* α-Al2O3 [R-3c], Sn on Al's site, charge 0, spin 1/2, about C3 symmetry, nucleus: Al with 6 O at 1.85 to 1.97 Å, 3.67 Å from the atom with the most spin, mean of 3 alike: HSE06 (remark: this charge is never the stable one; the isotropic part lacks core polarization) isotropic ²⁷Al hyperfine coupling a 3.09 MHz, axial ²⁷Al hyperfine coupling b (A∥ = a + 2b) 0.29 MHz